Calculated properties

non-crystalline SiO$_{2}$ carrying 4.1 Si-CH$_{3}$ terminations per nm² of surface, O atom (in C12H28HfO4; bonded to C and Hf; one of 3 alike) of reacted Hf(OiPr)4 (split into C9H21HfO3 (on O) and C3H7O (on Si)), 0.34 nm⁻² coverage; PBEsol ΔSCF on r2SCAN+rVV10 geometries (remark: its lab check passed, but had no case like this; one small patch, and a learned potential made the glass; other products may be lower); BE(O 1s) relative to E$_{vac}$ of the surface prior to adsorption (single-line experimental calibration) 536.19 eV; binding energy offset of the oxygen 1s photoemission peak from the substrate's own peak -1.12 eV
one adsorbed Co atom on an Ir(110) substrate; transition-state theory on RPBE with PBEsol's prefactor (remark: the same calculation in r2SCAN+rVV10 missed its lab check on barriers; the prefactor is assumed, and may be tenfold off); per-path rate constant for adatom exchange with a surface atom at 25 °C 1.1e-06 s⁻¹; per-path rate constant for adatom exchange with a surface atom at 100 °C 0.0051 s⁻¹; per-path rate constant for adatom exchange with a surface atom at 250 °C 78 s⁻¹; per-path rate constant for adatom exchange with a surface atom at 400 °C 16000 s⁻¹